1. Co (Fm-3m), Cu-C pair (Cu on Co's site and interstitial C), 108-site supercell, 3.95 Å apart, sharing 1 host neighbour, C beside 6 Co: r²SCAN relaxation volume change ΔV_rel on pairing 0.3 Å3, greatest distance moved by a host atom 0.12 Å, Bader charge on Cu -0.15 e, shortest copper-cobalt distance 2.44 Å, distance of the copper atom from its nominal lattice position 0.02 Å, Bader charge on C -0.96 e